Calculated properties

r2SCAN+rVV10 on rescaled rev-vdW-DF2 geometries gives an F-atom adlayer on ZrSi2(021) (Si-terminated) (axes c < a < b, 9.8 F atoms/nm²) (remark: the same calculation in rev-vdW-DF2 missed its lab check on pure metals) an E_ads per F atom vs. gas-phase HF − ½ H2, negative when exothermic of -1.40 eV.